Calculated properties

Formula; Case; Functional; Remark; Dissociation energy at 0 K [eV]
the gas-phase dissociation WF5(OSiMe3) → WF5 + OSiMe3; -; ωB97M-V//ωB97X-D3(BJ); not checked against measurements; 4.55
dissociation of ZnF2 into ZnF and F in the gas phase; -; r²SCAN-D4//ωB97X-D3(BJ); not checked against measurements; 5.08
dissociation of HfOI2 into HfI2 and O in the gas phase; -; r²SCAN-D4//ωB97X-D3(BJ); not checked against measurements; 7.65
the gas-phase dissociation SiH(OH)2 → SiH(OH) + OH; -; r²SCAN-D4//ωB97X-D3(BJ); not checked against measurements; 4.15
the gas-phase dissociation ReO(NH2) → Re(NH2) + O; -; ωB97M-V//ωB97X-D3(BJ); not checked against measurements; 6.61
gas-phase dissociation Ru(acac)2 → Ru(acac) + acac; acac: acetylacetonato; ωB97M-V//ωB97X-D3(BJ); "not checked against measurements; a ground state's spin is unsure"; 4.42
the gas-phase dissociation SiH(NH2)2 → SiH(NH2) + NH2; -; B2GP-PLYP-D3(BJ)//ωB97X-D3(BJ); not checked against measurements; 2.80
gas-phase dissociation Mo(MeCp)(CO) → Mo(CO) + MeCp; -; ωB97M-V//ωB97X-D3(BJ); "not checked against measurements; a ground state's spin is unsure"; 4.09